First-principles data

orthorhombic arsenic, 2D sheet, 5 layers by optB88-vdW → cleavage energy 0.48 J/m^2
trigonal Al1 Co1 Rh1(11-20) slab (P3m1), 6.7 Å film by PBEsol → magnetic moment per atom 0.50 Bohr magnetons per atom